First-principles data

ordered ZnSn0.5Si0.5N2 [I-4], 600 K | r²SCAN | κL along a in a single 100 nm grain 8.3 W/mK | single-grain lattice thermal conductivity κl (b axis, 100 nm grain) 8.3 W/mK | c-axis lattice thermal conductivity of a single 100 nm grain 7.9 W/mK
ordered GaSb0.5P0.5 [I-42d], 300 K | r²SCAN | κL along a in a single 100 nm grain 9.2 W/mK | single-grain lattice thermal conductivity κl (b axis, 100 nm grain) 9.2 W/mK | c-axis lattice thermal conductivity of a single 100 nm grain 7.4 W/mK